Computed values

[MS1] MnIn [P6/mmm], +2% uniaxial strain along [11-20], other dimensions held: calculated Eg = 0.00 eV
[HISS] copper indium aluminum selenide Cu2InAlSe4 [I-4]: calculated Eg = 2.08 eV
[DFT (PBEsol)] mercury zinc telluride HgZnTe2 [R3m]: calculated Eg = 0.00 eV
[HSEsol] intermetallic In2Sn [C2/m] (remark: doubtful: it relaxed to a cell whose proportions differ from the given one's by over 8%): calculated Eg = 0.00 eV